DFT results

IrF₄ + F⁺ + 2e⁻ channel in the electron ionization of gas-phase IrF₅ | CCSD(T)//ωB97X-D3(BJ) (remark: not checked against measurements; includes a large, rough spin-orbit shift) | reaction threshold energy from thermochemistry at 0 K 19.17 eV
the gas-phase dissociative electron attachment e⁻ + GeCl3(acac) → GeCl2(acac)⁻ (rearranged) + Cl, acac: acetylacetonato | PBE0-D3(BJ)//ωB97X-D3(BJ) (remark: not checked against measurements) | reaction threshold energy from thermochemistry at 0 K 0.15 eV
gas-phase dissociative ionization e⁻ + tBuNH2 → tBu + NH2⁺ + 2 e⁻, parent molecule: tert-butylamine | B2GP-PLYP-D3(BJ)//ωB97X-D3(BJ) (remark: this method's mean absolute error is over its lab check's limit) | reaction threshold energy from thermochemistry at 0 K 14.57 eV
dissociative electron attachment to gas-phase CF₂ClBr yielding F⁻ and CFClBr | PBE0-D3(BJ)//ωB97X-D3(BJ) (remark: not checked against measurements) | reaction threshold energy from thermochemistry at 0 K 1.49 eV
the gas-phase dissociative electron attachment e⁻ + SiCl2I2 → SiCl2I + I⁻ | CCSD(T)//ωB97X-D3(BJ) (remark: not checked against measurements) | reaction threshold energy from thermochemistry at 0 K 0.01 eV
gas-phase dissociative ionization e⁻ + InCl(OMe) → InCl + OCH3⁺ (rearranged) + 2 e⁻ | B2GP-PLYP-D3(BJ)//ωB97X-D3(BJ) (remark: not checked against measurements) | reaction threshold energy from thermochemistry at 0 K 8.17 eV
the gas-phase dissociative electron attachment e⁻ + SiCpH3 → SiCpH2 + H⁻ | CCSD(T)//ωB97X-D3(BJ) (remark: not checked against measurements) | reaction threshold energy from thermochemistry at 0 K 3.18 eV
gas-phase dissociative ionization e⁻ + toluene → C7H7⁺ (SMILES Cc1[c]cccc1) + H + 2 e⁻ | CCSD(T)//ωB97X-D3(BJ) | reaction threshold energy from thermochemistry at 0 K 12.77 eV
gas-phase dissociative electron attachment e⁻ + GeCl3(SMe) → GeCl3 + SMe⁻ | PBE0-D3(BJ)//ωB97X-D3(BJ) (remark: not checked against measurements) | reaction threshold energy from thermochemistry at 0 K 1.28 eV
gas-phase dissociative ionization e⁻ + thiophene → C4H3S (SMILES [c]1ccsc1) + H⁺ + 2 e⁻ | r2SCAN-D4//ωB97X-D3(BJ) (remark: not checked against measurements) | reaction threshold energy from thermochemistry at 0 K 18.31 eV
the gas-phase dissociative ionization e⁻ + NH3 → NH2 + H⁺ + 2 e⁻ | r2SCAN-D4//ωB97X-D3(BJ) | reaction threshold energy from thermochemistry at 0 K 17.96 eV
reaction SiCl(OSiH₃)(g) + e⁻ → SiCl(g) + SiH₃O⁻(g) | r2SCAN-D4//ωB97X-D3(BJ) (remark: not checked against measurements) | reaction threshold energy from thermochemistry at 0 K 2.15 eV
the gas-phase dissociative ionization e⁻ + Te(iPr)2 → Te(iPr) + iPr⁺ + 2 e⁻ | r2SCAN-D4//ωB97X-D3(BJ) (remark: not checked against measurements; a structure keeps a stray imaginary mode) | reaction threshold energy from thermochemistry at 0 K 9.24 eV
gas-phase dissociative ionization e⁻ + InMe(nPr) → In(nPr) + CH3⁺ + 2 e⁻ | CCSD(T)//ωB97X-D3(BJ) (remark: not checked against measurements) | reaction threshold energy from thermochemistry at 0 K 10.91 eV
the gas-phase ion-pair formation e⁻ + B(OH)3 → B(OH)2⁺ + OH⁻ + e⁻ | B2GP-PLYP-D3(BJ)//ωB97X-D3(BJ) (remark: not checked against measurements) | reaction threshold energy from thermochemistry at 0 K 11.24 eV
dissociative electron attachment to gas-phase HfCl₃ yielding Cl⁻ and HfCl₂ | B2GP-PLYP-D3(BJ)//ωB97X-D3(BJ) (remark: not checked against measurements; spin-contaminated) | reaction threshold energy from thermochemistry at 0 K 1.70 eV